Calculated properties

HSE06 at r2SCAN's lattice run on A-type La2O3, complex of a Zr-on-La substitution and a N-on-O substitution, q = -2, 6-coordinate O site, point group Cs finished: length of the defect's N-Zr bond = 2.063 Å